DFT results

r2SCAN ΔSCF gives the H_i–H_i complex in AlN (charge 0, atom: N with 4 Al at 1.87 to 1.92 Å, 2.1 Å from the defect) (remark: such values missed their lab check) a N 1s core-electron binding energy shift (ΔCEBE) relative to the pristine lattice of -0.12 eV, a N 1s initial-state CLS vs. defect-free bulk of -0.08 eV and a screening contribution to the N 1s binding-energy shift with respect to the pristine crystal of -0.04 eV.

r2SCAN with HSE06 band edges predicts that Zr_Mg in MgO (under the most favourable growth conditions for the dopant, Δμ_Zr = -0.15 eV and Δμ_Mg = -0.27 eV relative to the elemental phases) (remark: not checked against measurements) has a formation energy at the VBM for charge state +2 of -6.98 eV, a formation energy at the VBM for charge state +1 of -2.03 eV, a formation energy at the VBM for charge state 0 of 3.86 eV, a formation energy at the VBM for charge state -1 of 10.61 eV and a formation energy for E_F in the middle of the band gap of -0.44 eV.

GGA-PBEsol gives Sc-doped tetragonal (P42/nmc) HfO2 with Sc on 6.25% of cation sites and compensating vacancies on 1.56% of O sites (coherent with the (001) plane of the polar phase at 0% biaxial strain, in its own most stable orientation, one SQS supercell (Hf30Sc2O63)) (remark: not checked against measurements; the tetragonal cell is distorted, and is tetragonal only on average) an average high-frequency dielectric constant ε_∞ of 5.07.

RPBE on PBEsol geometries predicts that the edge dislocation with Burgers vector 1/2⟨111⟩ in cubic Mo (Im-3m) (b = 1/2⟨111⟩, line direction ⟨112⟩, slip plane (110), periodic dislocation dipole, core separation 24 Å) (remark: not checked against measurements) has a dislocation energy per unit length, including core and elastic contributions of 1.536 eV/Å.

r²SCAN gives W_i in rhombohedral Pb2ZrTiO6 (R3m) a tungsten Bader net charge at a total defect charge of +6 of 2.80 e, a tungsten Bader net charge at a total defect charge of +2 of 1.56 e, a tungsten Bader net charge at a total defect charge of +1 of 1.25 e, a tungsten Bader net charge at a total defect charge of 0 of 1.10 e, a tungsten Bader net charge at a total defect charge of -1 of 0.84 e and a tungsten Bader net charge at a total defect charge of -2 of 0.62 e.

optB88-vdW//rev-vdW-DF2 gives the reaction Ti(N(CH3)2)2Cl2(g) + 3/2 [AlI3]2(g) + 7/2 H2(g) → TiAl(s) + 2 AlCl(g) + 2 CH3NCH2(g) + 9 HI(g) (remark: this method missed its lab check, putting depositions too far uphill) an electronic reaction energy ΔE_r of 16.34 eV, a Δ_rG at 200 °C, p_i = 1 bar for every gas of 10.66 eV, a Δ_rG at 300 °C, p_i = 1 bar for every gas of 9.63 eV and a Δ_rG at 400 °C, p_i = 1 bar for every gas of 8.61 eV.

HSE06 on r2SCAN geometries gives an In atom (bonded to 6 O at 2.04 to 2.43 Å) in amorphous InGaZnO4 (cooled at 3 K/ps) (defect-free, quenched sample 5) (remark: such values missed their lab check, which had only other elements; a learned potential made the glass) a C_Q(¹¹⁵In) of -303 MHz.

optB88-vdW//r2SCAN+rVV10 predicts that the reaction OH* + EtSH → SEt* + H2O (EtSH = ethanethiol) on amorphous SiO2 with 4.1 OH per nm² (1.45 nm² cell) (remark: not checked against measurements; one patch of a glass that a learned potential made; the slab has a lower form) has an E(adsorbed products) − E(separated reactants) of 0.22 eV, a ΔE_r for non-interacting reactants going to non-interacting products of 0.36 eV and a product desorption energy of 0.13 eV.

HSE06 on r2SCAN geometries gives an O atom (bonded to 2 In and 2 Zn; 3.33 Å from the defect) at an O vacancy holding one H (charge +1; as H on metal; the missing O was bonded to 3 In and 1 Zn; nearest metals Zn at 2.0 Å, In at 2.2 Å, In at 2.2 Å, In at 2.7 Å and Zn at 3.3 Å) in amorphous In-Zn mixed oxide with a molar In-to-Zn ratio of 1:1 (remark: such values missed their lab check; a learned potential made the glass) a ¹⁷O NMR quadrupolar coupling parameter C_Q of -1.97 MHz.

rev-vdW-DF2 predicts that the transition state for diffusion of O into the Ir(111) surface (1.7 O atoms/nm², between its most stable site on the surface and that up to 2.15 Å deep) has a height of O relative to the top atomic plane of the clean surface of 0.02 angstrom, a d_min(O–Ir) of 1.93 angstrom and a Bader effective charge of O of -0.87 e.

optB88-vdW on rev-vdW-DF2 geometries predicts that an ordered monolayer of the phosphonic acid C8H19O3P (R-PO(OH)2 → RPO3* + H2, R = octyl) on unmodified tungsten (110) (remark: this kind of calculation missed its lab check) has a most favourable monolayer density in terms of energy per molecule (of 3.54, 4.04 and 4.72) of 4.72 molecules/nm².

ωB97M-V//ωB97X-D3(BJ) predicts that the reaction AsF2Br(g) + e⁻ → AsFBr⁺(g) + F⁻(g) + e⁻ (remark: not checked against measurements) has a minimum energy thermochemically required for the reaction at 0 K of 10.00 eV.

ωB97X-D3(BJ) predicts that gaseous RuF5 (name: ruthenium pentafluoride) has a shortest center-to-ligand Ru-F distance of 1.778 angstrom, a max. central atom-ligand distance d(Ru-F) of 1.825 angstrom, a minimum bond angle θ(F–Ru–F) of 89 ° and a largest F–Ru–F bond angle of 164 °.

r2SCAN on r2SCAN+rVV10 geometries predicts that a surface Ru atom (bonded to 9 Ru, and to Cl of the adsorbate; level with the adsorbate-free surface's top heavy atom; one of 8 alike) beside the adsorbed product of the step MoCl4* → MoCl3* + Cl* (earlier: MoCl5 dissociates at its bond to Cl) on Ru(0001) (clean surface) (surface coverage 0.99 nm⁻²) (remark: the product may have lower forms) has a net Bader charge of the ruthenium atom in the ground state of 0.07 e, a net Bader charge of the core-ionized ruthenium atom, core-hole charge included of -0.21 e and a max–min spread in initial-state Ru 3d5/2 chemical shifts among like atoms of 0.13 eV.

DD-PBE0 on r2SCAN+rVV10 geometries predicts that perovskite BaTiO3 with 6 Sn for Ti in 8 formula units (one quasi-random cell, stress-free, space group P4mm) (remark: not checked against measurements) has a calculated energy band gap of 3.84 eV.

ωB97M-V//ωB97X-D3(BJ) predicts that the gas-phase dissociation SnMe3(NHMe)⁻ → SnMe3 + NHMe⁻ (remark: not checked against measurements; the ion is at best metastable) has a 0 K dissociation energy of 1.99 eV.

LAK on r2SCAN geometries predicts that an O atom (bonded to 2 Ga and 2 Zn at 1.87 to 2.17 Å) in amorphous multicomponent oxide with In, Ga and Zn cations in a mole ratio of 1:2:1 (defect-free quenched configuration #2) (remark: such values missed their lab check; a learned potential made the glass) has a ¹⁷O NMR quadrupolar coupling parameter C_Q of 2.88 MHz.

r2SCAN+rVV10 gives a freestanding MoSe2 monolayer with adsorbed SiH4 (adsorbed as the whole molecule, 0.66 per square nanometre) a Bader net charge on the adsorbed molecule or its fragments of -0.01 e and a VL shift upon adsorption of 0.00 eV.

rev-vdW-DF2 gives scission of surface-bound Sc(C2H4)I2 into surface-bound ScI2 and C2H4 on the Al/Sc termination of Al3Sc(111) a scandium-carbon distance in the activated complex (bond being broken) of 3.50 angstrom, a magnitude of the imaginary frequency at the transition state in the rigid-slab approximation of 29 cm-1, a transition-state net Bader charge of the adsorbate of -0.13 e and a change in forward activation energy on including zero-point energy of 0.01 eV.

r2SCAN+rVV10 gives one Ne atom in low-k organosilicate glass (SiCOH) with a 1:3 CH3:Si ratio (Si30C10O55H30 supercell) (at the saddle point of the hop through one cell's limiting aperture, centered 2.05 Å from the closest atom of the undeformed glass, nearest contact Ne–H 2.22 Å) (remark: the glass is a bond-switching model) a highest harmonic vibrational wavenumber of the guest in the rigid glass of 120 cm-1 and a 2nd largest harmonic wavenumber of the guest species with the host immobilized of 60 cm-1.

r2SCAN+rVV10 predicts that lone Ga atom on a substrate-free h-BN monolayer having a single vacancy at an B site (adsorption minimum, periodically repeated 71-atom sheet) has an energy of the highest occupied state referenced to the atom-side vacuum level of -5.89 eV and a bottom empty electronic level, measured from the vacuum level on the side where the atom sits of -1.61 eV.

optB88-vdW//rev-vdW-DF2 gives the reaction MoO(OH)* → MoO2* + H* on Mo/N-terminated β-Mo2N(001) (remark: the same calculation in rev-vdW-DF2 missed its lab check) an intrinsic activation energy of the surface step, from the adsorbed reactant of 1.01 eV.

r²SCAN predicts that Cl substituting for Si at the (110) twin boundary in MnP-type NiSi (most stable site, one solute atom per 0.68 nm²) has a nearest Ni neighbour distance from the Cl solute of 2.25 angstrom, a nearest Si neighbour distance from the Cl solute of 2.83 angstrom, a Bader charge of the Cl solute of -0.58 e and a V_Vor(Cl solute) of 14.0 Å^3.

RPBE on rescaled r2SCAN geometries gives a free-standing (0001) nanofilm (thickness 0.66 nm) of hexagonal NbSi2 (P6222) (3-atomic-layer-thick film) (remark: this method missed its lab check on elements' work functions) a work function of 3.91 eV.

PBE0-D3(BJ)//ωB97X-D3(BJ) predicts that the reaction Mo(C6H6)(CO)3(g) → Mo(CO)3(g) + C6H6(g) (remark: not checked against measurements) has a BDE at 0 K of 2.56 eV.

B2GP-PLYP-D3(BJ)//ωB97X-D3(BJ) gives dissociative electron attachment to gas-phase HfCl2Br2 yielding HfClBr2⁻ + Cl (remark: not checked against measurements) a minimum energy thermochemically required for the reaction at 0 K of 3.91 eV.

r2SCAN+rVV10 gives the reaction O-H* + AlMe2(OiPr) → O-AlMe2* + iPrOH (AlMe2(OiPr) = isopropoxodimethylaluminium) on non-crystalline HfO2 with 6.7 surface OH groups per square nanometer (cell footprint 1.19 nm²) (remark: one patch of a glass that a learned potential made) a d_TS(H–O) of the bond formed in the reaction of 1.19 angstrom, a d_TS(Al–O) of the bond formed in the reaction of 1.83 angstrom, an O–H separation at the saddle point for the bond that breaks of 1.23 angstrom, an Al–O separation at the saddle point for the bond that breaks of 1.84 angstrom, a lower bound on ν_imag of the transition state of 253 cm-1 and a zero-point energy correction to the transition-state energy relative to the separated reactants of 0.00 eV.

scalar-relativistic r2SCAN gives an isolated system of one neutral calcium atom and one neutral iodine atom (lowest-energy spin-unrestricted solution found) a total spin squared ⟨S²⟩ at an interatomic distance of 2 Å of 0.75, a total spin squared ⟨S²⟩ at an interatomic distance of 2.2 Å of 0.75 and a total spin squared ⟨S²⟩ at an interatomic distance of 2.4 Å of 0.75.

LAK on r2SCAN geometries gives an O atom (bonded to 3 In and 1 Ga; 2.57 Å from the defect) at an O vacancy holding two H (charge +2; as one H on metal and a hydroxyl; the missing O was bonded to 4 In; nearest metals In at 2.0 Å, In at 2.3 Å, In at 2.4 Å, In at 2.7 Å and In at 3.6 Å) in amorphous multicomponent oxide with In, Ga and Zn cations in a mole ratio of 2:1:1 (remark: such values missed their lab check; a learned potential made the glass) a ¹⁷O NMR quadrupolar coupling parameter C_Q of -2.21 MHz.

GGA-PBEsol gives wz-GaN with a cation-site Sc concentration of 25% ((0001)-oriented film at 0% biaxial strain, single Ga36Sc12N48 special quasirandom structure) (remark: not checked against measurements) an ε_11^S (static, ⊥ c) of 10.98 and an ε_∥(0) for E ∥ c at fixed strain of 13.21.

B2GP-PLYP-D3(BJ)//ωB97X-D3(BJ) gives the gas-phase dissociative ionization e⁻ + Si(NMe2)2 → Si(NMe2) + NMe2⁺ + 2 e⁻ (remark: not checked against measurements; a ground state's spin is unsure; the ion is taken intact, though it has a lower isomer) a minimum energy thermochemically required for the reaction at 0 K of 12.33 eV.

optB88-vdW//r2SCAN+rVV10 gives the reaction O-H* + Hf(MeCp)2Me2 → O-Hf(MeCp)Me2* + MeCpH (Hf(MeCp)2Me2 = dimethylbis(methylcyclopentadienyl)hafnium) on hydroxylated m-ZrO2(-111), bridging OH coverage 4.5 nm⁻² (cell footprint 1.33 nm²) (remark: r2SCAN+rVV10 missed its lab check on barriers; a lower path may exist) a reaction barrier from the adsorbed state of 1.11 eV and an apparent barrier (transition state vs. separated reactants) of -0.09 eV.